TiTaP (#59); PBEsol (remark: without LO-TO splitting); highest-frequency Γ mode without LO–TO splitting 381 cm^-1